We ran r2SCAN meta-GGA on a Zn atom (neighbours O at 2.01, 2.06, 2.07, 2.10 and 2.46 Å; nearest metal In at 3.05 Å; 1.76 Å from the defect) at an O vacancy (charge +1; the missing O was bonded to 2 In and 2 Zn; nearest metals Zn at 1.8 Å, In at 2.0 Å, Zn at 2.1 Å, In at 2.4 Å and Ga at 3.4 Å) in InGaZnO4 quenched into the amorphous state at 270 K ps⁻¹ (remark: a learned potential made the glass; it may ionize in a larger cell; this form is never the stable one in HSE06) and found that its spin-up minus spin-down s-electron count in the atomic PAW sphere is 0.015 electrons, its p-orbital spin population in the atom's PAW sphere is 0.011 electrons and its d-projected spin population within the atomic PAW sphere is 0.010 electrons.